[r2SCAN+rVV10//rev-vdW-DF2] H2 adsorbed on Mo(110) precovered with 10.7 O per nm², 1.12 nm² cell (remark: the same calculation in rev-vdW-DF2 missed its lab check on clean surfaces; it may split as it lands; the layer has a lower arrangement that the search missed): ΔE_ads relative to the clean surface (positive = weaker adsorption) = 0.13 eV
[rev-vdW-DF2] NH2 adsorbed on Ru(0001) precovered with 0.6 cymene per nm², 1.59 nm² cell, cymene: p-cymene (remark: this method missed its lab check on clean surfaces; the clean surface's cell may differ in width): ΔE_ads relative to the clean surface (positive = weaker adsorption) = 0.07 eV